Calculated properties

## amorphous oxide of In and Ga in the atomic ratio 1:5, O atom (bonded to 3 Ga; 3.86 Å from the defect) at interstitial H (charge +1; as a hydroxyl; nearest metals Ga at 2.5 Å, In at 2.6 Å, Ga at 2.6 Å, Ga at 2.7 Å and In at 2.8 Å)
r²SCAN results
remark: not checked against measurements; a learned potential made the glass; without the cell's charged background, about 0.2 eV higher per unit of positive charge; with the core hole its sign may differ
initial-state O 1s binding-energy shift (relative to its element's mean in the defect-free film): 0.42 eV
initial-state O 1s binding-energy shift (relative to the same atom without the defect): 0.25 eV

## hydroxylated monoclinic ZrO2(-111) surface (4.5 bridging OH/nm²), C atom (bonded to H, 2 C and Hf; one of 2 alike) of intact adsorbed HfCp(NMe2)3, coverage 0.75 per nm²
r²SCAN ΔSCF on r²SCAN+rVV10 geometries results
remark: not checked against measurements; partly dissociated, with a bond stretched by over 18%; at best metastable, as a reacted form is lower; a bond of the surface opens
core-level C 1s binding-energy shift (relative to C bonded to H, 2 C and Hf in gaseous HfCp(NMe2)3): -1.63 eV
initial-state part of the C 1s shift (relative to C bonded to H, 2 C and Hf in gaseous HfCp(NMe2)3): -0.66 eV
final-state (screening) part of the C 1s shift (relative to C bonded to H, 2 C and Hf in gaseous HfCp(NMe2)3): -0.97 eV

## alpha-quartz SiO2 (P3221), Ge on Si's site next to interstitial Na, charge 0, spin 1/2, about C1 symmetry, nucleus: O with 1 Si at 1.59 Å and 1 Ge at 1.82 Å, 1.82 Å from the atom with the most spin
HSE results
remark: this charge is never the stable one
isotropic ¹⁷O hyperfine coupling a: -127 MHz
axial ¹⁷O hyperfine coupling b (A∥ = a + 2b): -27.5 MHz
net spin on the atom (in its Voronoi cell): 0.167 electrons
net s spin on the atom (in its PAW sphere): 0.015 electrons
net p spin on the atom (in its PAW sphere): 0.132 electrons

## rock-salt CaO supercell with 4 of its 16 Ca atoms replaced by Mg, one quasi-random cell, stress-free, space group Cm, pseudocubic axes a ≤ b ≤ c
PBEsol on r²SCAN+rVV10 geometries results
remark: not checked against measurements
mean Born effective charge of O along a: -2.29 e
mean Born effective charge of O along b: -2.29 e
mean Born effective charge of O along c: -2.29 e

## TaN (P-6m2), free-standing 3.05 nm thick (10-10) film, 24 atomic layers, unlike faces with the top one Ta-terminated, 300 K, current along [0001], by projection on atomic spheres
r²SCAN results
share of the ballistic conductance (layer 19 from the top, Ta): 2.2 %
share of the ballistic conductance (layer 20 from the top, N): 0.8 %
share of the ballistic conductance (layer 21 from the top, Ta): 8.4 %
share of the ballistic conductance (layer 22 from the top, N): 0.7 %
share of the ballistic conductance (layer 23 from the top, Ta): 8.3 %
share of the ballistic conductance (layer 24 from the top, N): 5.7 %

## HCHO adsorbed on Mo(110) precovered with 8.9 Cl per nm², 1.12 nm² cell
optB88-vdW//rev-vdW-DF2 results
remark: the same calculation in rev-vdW-DF2 missed its lab check on clean surfaces; the layer rearranges into a higher form than its reference, and a lower one may exist
adsorption energy (negative if bound): -0.63 eV
change in adsorption energy from the clean surface (positive if weaker): 1.70 eV

## A-La2O3, Ge_{La}-Ge_{La} pair, charge +1, spin 1/2, about C1 symmetry, nucleus: Ge with 4 O at 1.75 to 1.79 Å, part of the defect, 3.76 Å from the atom with the most spin
r²SCAN on HSE06 geometries results
remark: this charge is never the stable one; the isotropic part lacks core polarization
isotropic ⁷³Ge hyperfine coupling a: -0.55 MHz
axial ⁷³Ge hyperfine coupling b (A∥ = a + 2b): -0.16 MHz

## HfSiO4 (I41/amd), Si_{Hf}-H_{i} pair, charge +2, spin 1/2, about C1 symmetry, nucleus: Si with 4 O at 1.58 to 1.67 Å, 1.67 Å from the atom with the most spin
DD-PBE0 on HSE06 geometries results
remark: the isotropic part lacks core polarization
isotropic ²⁹Si hyperfine coupling a: 27.3 MHz
axial ²⁹Si hyperfine coupling b (A∥ = a + 2b): -0.78 MHz

## reaction Ni(CH2CHCH2)(Cp)* + O* → Ni(CH2CHCH2)* + cyclo[CH(O)CHCHCHCH]* on Ni(111)
rev-vdW-DF2 results
remark: this method missed its lab check; the path may rise further; a lower minimum lies just before the saddle; only an estimate, as no saddle converged
activation barrier from the separately adsorbed reactants: 0.33 eV

## ZnSe (F-43m), Cu on Zn's site at the perfect screw dislocation, Burgers vector 1/2⟨110⟩, line along ⟨110⟩, lowest core structure found, one defect per 16.0 Å of line
r²SCAN results
remark: not checked against measurements
transition level above the bulk valence band (0/-1, at the core): 0.66 eV
transition level above the bulk valence band (0/-1, in the bulk): 0.48 eV

## an extra Sc atom in hydrogenated amorphous silicon nitride (SiN:H) with 20% H, charge +1, mean over cells
r²SCAN results
remark: the glass is a bond-switching model
Bader charge of Sc (at the transition state of migration): 1.79 e
net spin moment (at the transition state of migration): 0.0 μB
distance from Sc to its nearest atom (at the transition state of migration): 1.84 Å
strain energy of the glass (at the transition state of migration): 5.99 eV

## hydroxylated (-111)-oriented monoclinic HfO2 surface with 2.3 × 10¹⁴ terminal and 2.3 × 10¹⁴ bridging OH per cm², band of the O-H stretch of OH bonded to Hf (one mode per cell) at the reacting site before the step O-H* + GaEt3 → O-GaEt2* + C2H6, 1.3 nm² cell
rev-vdW-DF2 results
remark: not checked against measurements
infrared intensity (per cell, field normal to the surface): 12 km/mol

## H2O* + F* → HF* + OH* over Ir(211) at an F precoverage of 12.8 per nm², 1.09 nm² cell
harmonic transition-state theory on optB88-vdW//rev-vdW-DF2 results
remark: the same calculation in rev-vdW-DF2 missed its lab check on clean surfaces' barriers; the layer rearranges into a higher form than its reference, and a lower one may exist; an adsorbed state may be short-lived
log10 of the backward rate constant in s⁻¹ (300 °C, per site at unit coverages): 13.1

## bulk crystalline LaCl3 (P63/m), etch reaction LaCl3(s) + 2 Hdmae(g) → LaCl(dmae)2(g) + 2 HCl(g) (dmae = 2-dimethylaminoethoxide)
RPBE//r²SCAN+rVV10 results
remark: only r2SCAN+rVV10 has a lab check's verdict
overall reaction energy per atom removed: 1.93 eV

## dissociation of adsorbed SiH3Cl into adsorbed SiH2Cl and H on the Br-covered, Si-terminated Mo3Si(110) surface (7.4 Br nm⁻²), 1.35 nm² cell
rev-vdW-DF2 results
remark: this method missed its lab check on clean surfaces' barriers; the layer rearranges into a higher form than its reference, and a lower one may exist; it binds differently on the clean surface
energy of the transition state less that on the clean surface, both relative to the gas: 2.00 eV

## amorphous In-Ga-Zn oxide (In:Ga:Zn = 1:1:4), O atom (bonded to 2 Ga and 1 Zn; 4.00 Å from the defect) at interstitial H (charge -1; as H on metal; nearest metals Zn at 1.6 Å, Zn at 1.7 Å, Ga at 3.0 Å, Ga at 3.1 Å and Zn at 3.6 Å)
LAK on r²SCAN geometries results
remark: such values missed their lab check; a learned potential made the glass; usually not the lowest form at this charge
quadrupole coupling C_Q of ¹⁷O: 5.17 MHz

## ReAl6 (Cmcm), reconfigured defect derived from C substituting for Al, begun on the 8e Al site
RPBE results
remark: not checked against measurements; a host atom left its site as it relaxed
formation energy relative to that of C's most stable site (extreme Al-rich limit, where a native defect costs no energy): 2.24 eV
formation energy relative to that of C's most stable site (extreme Re-rich limit, where a native defect costs no energy): 0.89 eV
formation energy relative to that of C's most stable site (chemical potentials midway between their two extremes): 1.10 eV

## a-InGaZnO (In:Ga:Zn = 2:3:1), Ga atom (bonded to 5 O; 3.58 Å from the defect) at interstitial H (charge -1; as H on metal; nearest metals Zn at 1.6 Å, Zn at 1.8 Å, In at 2.6 Å, Ga at 3.1 Å and Ga at 3.4 Å)
LAK on r²SCAN geometries results
remark: such values missed their lab check; a learned potential made the glass; usually not the lowest form at this charge; includes a lasting rearrangement of the glass
quadrupole coupling C_Q of ⁷¹Ga: 16.0 MHz

## gaseous BMe2(OiPr), name: isopropoxydimethylborane
G0W0@ωB97X-D3(BJ)//ωB97X-D3(BJ) results
binding energy of occupied level 1 (counted from the highest, with levels of like energy grouped): 10.5 eV
binding energy of occupied level 2 (counted from the highest, with levels of like energy grouped): 11.1 eV
binding energy of occupied level 3 (counted from the highest, with levels of like energy grouped): 11.9 eV
binding energy of occupied level 4 (counted from the highest, with levels of like energy grouped): 13.0 eV
binding energy of occupied level 5 (counted from the highest, with levels of like energy grouped): 13.6 eV
binding energy of occupied level 6 (counted from the highest, with levels of like energy grouped): 14.1 eV

## Ru(CO) adsorbed on Ru(10-15) with an O precoverage of 11.8 nm⁻², 1.35 nm² cell
RPBE//rev-vdW-DF2 results
remark: the same calculation in rev-vdW-DF2 missed its lab check on clean surfaces; the layer rearranges into a higher form than its reference, and a lower one may exist; the search may have missed a lower arrangement of the layer
formation energy (against Ru(s), CH4(g), H2O(g) and H2(g)): 1.93 eV
change in adsorption energy from the clean surface (positive if weaker): 0.53 eV

## a-InGaZnO (In:Ga:Zn = 1:4:1), In atom (neighbours O at 2.05, 2.06, 2.06, 2.27 and 2.57 Å; H at 2.20 Å; nearest metal Ga at 3.18 Å; 2.2 Å from the defect) at an O vacancy holding one H (charge 0; as H on metal; the missing O was bonded to 1 In and 2 Ga; nearest metals Ga at 1.7 Å, Ga at 1.9 Å, In at 2.4 Å, Ga at 3.4 Å and Zn at 3.5 Å)
LAK on r²SCAN geometries results
remark: not checked against measurements; a learned potential made the glass; it may ionize in a larger cell; the isotropic part lacks core polarization; this form is never the stable one in HSE06
isotropic ¹¹⁵In hyperfine coupling: 240 MHz
principal ¹¹⁵In hyperfine value (smallest in size): 228 MHz
principal ¹¹⁵In hyperfine value (middle in size): 228 MHz
principal ¹¹⁵In hyperfine value (largest in size): 264 MHz

## MgZnO2, Pmc2₁ phase, with 6.25% of Zn replaced by Nb (1.3 × 10^21 cm^-3), ordered alloy, periodic array of neutral dopants, at the undoped r2SCAN lattice
r²SCAN results
remark: not checked against measurements
mean linear lattice strain if the cell were freed: 0.407 %
lattice strain along a if the cell were freed: 0.727 %
lattice strain along b if the cell were freed: 0.906 %
lattice strain along c if the cell were freed: -0.412 %
linear lattice strain per dopant density: 3.08 Å³
theoretical change in the band gap from the dopants' lattice strain alone: -0.025 eV

## Zn-O bond-breaking step in the etching of In, Ga, Zn or Sn oxide (e.g. IGZO or ITO, modeled by the Zn(OH)(H2O)2-OZn(OH)(H2O)2 cluster) by aqueous HF2⁻, 3 further explicit waters, etchant at 1 mol/L, an alternative to the lowest path found, a path on which the metal first binds the new group
LC-ωPBE-D3(BJ)/SMD//B3LYP-D4 results
remark: this method missed its lab check; the metal has fewer neighbors than in many solids, so may react far more easily than its film; the metal may hold too few waters; ωB97M-V's barriers on metals are below measured ones; forms with a further bridge, which can be much lower, were left out
Gibbs energy barrier at 25 °C (largest rise from the reactants or any minimum reached first): 44.1 kJ/mol

## c-In2O3, Ga_{In}-V_{In} pair, on the In site with 6 O neighbours at a mean 2.19 Å and the In site with 6 O neighbours at a mean 2.19 Å, net spin 3 μB at charge +2 and 2 μB at charge +1
DD-r²SCAN results
remark: the same atoms are lower as another defect
mass-weighted displacement ΔQ between the charge states (+2/+1): 3.01 amu^½ Å
largest displacement of an atom between the charge states (+2/+1): 0.17 Å

## wurtzite AlN (P63mc), Ca_{Al}-V_{N} pair, charge -1, spin 1/2, about C1 symmetry, nucleus: Al with 4 N at 1.89 to 1.91 Å, 3.02 Å from the atom with the most spin
HSE results
remark: the isotropic part lacks core polarization
isotropic ²⁷Al hyperfine coupling a: 13.7 MHz
axial ²⁷Al hyperfine coupling b (A∥ = a + 2b): 1.21 MHz

## pre-reaction complex of the gas-phase protonolysis CoCl2 + (CH3)3CNH2 → Co((CH3)3CNH)Cl + HCl, quartet
PBE0-D3(BJ)//ωB97X-D3(BJ) results
remark: not checked against measurements
enthalpy at 298 K relative to the separated reactants: -137.4 kJ/mol

## zinc blende AlAs, Ti_{i} diffusion, path: the lowest for long-range travel, charge +1
HSE results
remark: not checked against measurements
migration barrier: 1.97 eV
migration volume (positive if pressure raises the barrier): 12.0 Å³
slope of the migration barrier with tensile biaxial strain in the (001) plane: -59 meV/%
slope of the migration barrier with tensile strain under uniaxial stress along [110] (minimum over orientations): -45 meV/%
slope of the migration barrier with tensile strain under uniaxial stress along [110] (maximum over orientations): -13 meV/%

## gaseous Os(OH)2, name: dihydroxoosmium
G0W0@ωB97X-D3(BJ)//ωB97X-D3(BJ) results
remark: not checked against measurements; a ground state's spin is unsure
binding energy of occupied level 13 (counted from the highest, with levels of like energy grouped): 18.8 eV
binding energy of occupied level 14 (counted from the highest, with levels of like energy grouped): 31.0 eV
binding energy of occupied level 15 (counted from the highest, with levels of like energy grouped): 31.5 eV

## amorphous oxide of In and Zn in the atomic ratio 2:1, O atom (bonded to 3 In and 1 Zn at 2.07 to 2.14 Å), defect-free, quenched sample 6
HSE06 on r²SCAN geometries results
remark: such values missed their lab check; a learned potential made the glass
quadrupole coupling C_Q of ¹⁷O: 3.43 MHz

## near-interfacial V_O in an amorphous La2O3/SiO2 bilayer, both layers amorphous, 0.3 Å into the amorphous SiO2 from interface 1, total charge 0, reaction: the O vacancy + H2 → 2 H on its cations
HSE06 + transition-state theory with a kT/h prefactor results
remark: one path at one site in one model; may include a change elsewhere in the stack; not checked against measurements
log10 of the zero-point-corrected reverse rate per second (at 125 °C): 0.1
log10 of the zero-point-corrected reverse rate per second (at 400 °C): 5.6

## reaction of HF2⁻ with Si(CF3)(OH)2-OSiH3 in water that breaks the Si-O bond (cluster model of a low-k film or silane monolayer), 3 further explicit waters, etchant at 1 mol/L, associative path
ωB97M-V/SMD//B3LYP-D4 results
remark: this method missed its lab check
gas-phase electronic part of the Gibbs energy barrier at 25 °C: 37.2 kJ/mol
continuum solvation part of the Gibbs energy barrier at 25 °C: -2.5 kJ/mol
zero-point part of the Gibbs energy barrier at 25 °C: -1.3 kJ/mol
thermal enthalpy part of the Gibbs energy barrier at 25 °C: -0.2 kJ/mol
entropic (-TΔS) part of the Gibbs energy barrier at 25 °C: -1.1 kJ/mol

## thermal ALD of Pt on Pt(111) from MeCpPtMe3, then N2O, doses: 10 Pa for 2 s then 100 Pa for 10 s, with 5 s purges
a mean-field microkinetic model on rev-vdW-DF2 (worse than guessing on published processes) results
remark: this model missed its lab check; the model has no sink for the precursor's carbon, so any that stays limits growth; no growth of Pt, with solid C favoured; that may be false, as this functional puts deposition too far uphill
net Pt growth per cycle (100 °C): 0.00 atoms/nm²
net Pt growth per cycle (200 °C): 0.0076 atoms/nm²